First-principles data

With r²SCAN+rVV10, we obtain for a substrate-free (10-11) slab of 6 cation planes cut from hexagonal La2O3 (space group P-3m1) (indexed on a 3.9 × 3.9 × 6.1 Å cell, 2×1 cell, with 3 H2O taken up on each face per 55 Å² cell) (remark: not checked against measurements) a tensile surface stress along the 7.86 Å in-plane lattice vector (compression negative) of 0.80 N/m, a diagonal component of the surface stress tensor perpendicular to the 7.86 Å lattice vector (tension taken as positive) of -0.13 N/m and a magnitude of the shear component of the surface stress along the 7.86 Å axis of 0.04 N/m.